1. epsilon-AuSn2(001), 17.7 Å thick film: PBEsol mean distance to the nearest neighbour 2.719 Å, distance between the film's outermost nuclei 15.55 Å, shortest distance between two atoms 2.695 Å
2. rock-salt HfN (space group Fm-3m), (001) surface, 6.8 Å film: PBE mean distance to the nearest neighbour 2.213 Å, distance between the film's outermost nuclei 4.733 Å, shortest distance between two atoms 2.145 Å
3. gamma-CsI3Pb(010) (space group Pnma), 7.3 Å thick film: PBE mean distance to the nearest neighbour 3.221 Å, distance between the film's outermost nuclei 7.840 Å, shortest distance between two atoms 2.924 Å
4. alpha-MoO3, free-standing 2D crystal, 2-layer: rev-vdW-DF2 mean distance to the nearest neighbour 1.769 Å, height between the outermost atoms 13.50 Å, mean spacing of the layers 7.194 Å
5. HfSe, slab cut parallel to the (11-20) plane, ca. 9 Å thick, outermost selenium exchanged for tellurium: PBEsol mean distance to the nearest neighbour 2.698 Å, height between the outermost atoms 8.100 Å, distance from a replaced site to the nearest atom of the rest of the film 2.855 Å
6. RuPt4, (001) film, about 14 Å thick ({110} on the underlying cubic axes), with Ni for the outermost Pt: PBEsol mean distance to the nearest neighbour 2.554 Å, height between the outermost atoms 11.65 Å, distance from a replaced site to the nearest atom of the rest of the film 2.393 Å
7. GeO4Si(100) (space group Cmmm), 12.3 Å thick film: r2SCAN mean distance to the nearest neighbour 1.763 Å, distance between the film's outermost nuclei 11.69 Å, shortest distance between two atoms 1.679 Å
8. Pt(111) (space group Fm-3m), 9.2 Å thick film: PBE mean distance to the nearest neighbour 2.798 Å, distance between the film's outermost nuclei 6.886 Å, shortest distance between two atoms 2.791 Å
9. Fe2Ni, slab cut parallel to the (10-10) plane, thickness ≈ 10 Å, indexed as {211} in the underlying cubic cell, Ru substituted for the outermost Fe: LDA mean distance to the nearest neighbour 2.346 Å, height between the outermost atoms 9.152 Å, distance from a replaced site to the nearest atom of the rest of the film 2.313 Å
10. Pt4S4Se3Te, free-standing 2D crystal: PBEsol mean distance to the nearest neighbour 2.444 Å, height between the outermost atoms 2.773 Å, lattice constant a 7.290 Å, mean distance from Se to its 3 nearest neighbours 2.471 Å, mean distance from Te to its 3 nearest neighbours 2.611 Å
11. ilmenite CdO3Sn(0001), 5.0 Å thick film: PBEsol mean distance to the nearest neighbour 2.076 Å, distance between the film's outermost nuclei 3.134 Å, shortest distance between two atoms 2.070 Å
12. ZnGa2S4 (space group I-42m), (101) surface, 18.6 Å film: r2SCAN mean distance to the nearest neighbour 2.260 Å, distance between the film's outermost nuclei 17.82 Å